DFT results

Compound  Space group  Functional  Result
CaGdNi2Zn  Imm2  r²SCAN  Ca 3d projected DOS at the Fermi level (states/eV per Ca atom) 0.29; Gd 5d projected DOS at the Fermi level (states/eV per Gd atom) 0.62; Gd 4f projected DOS at the Fermi level (states/eV per Gd atom) 0.024; Ni 3d projected DOS at the Fermi level (states/eV per Ni atom) 0.26; Zn 3d projected DOS at the Fermi level (states/eV per Zn atom) 0.008
orthorhombic CaIr$_5$P$_2$  Immm, no. 71  r²SCAN  Ca 3d projected DOS at the Fermi level (states/eV per Ca atom) 0.14; Ir 5d projected DOS at the Fermi level (states/eV per Ir atom) 0.59; P 3p projected DOS at the Fermi level (states/eV per P atom) 0.16
LiPd4HgP  P4/mmm  r²SCAN  Pd 4d projected DOS at the Fermi level (states/eV per Pd atom) 0.15; Hg 5d projected DOS at the Fermi level (states/eV per Hg atom) 0.018; P 3p projected DOS at the Fermi level (states/eV per P atom) 0.41
tetragonal La$_4$MgZn$_5$  P4/mmm, no. 123  r²SCAN  La 5d projected DOS at the Fermi level (states/eV per La atom) 1.24; La 4f projected DOS at the Fermi level (states/eV per La atom) 0.12; Zn 3d projected DOS at the Fermi level (states/eV per Zn atom) 0.013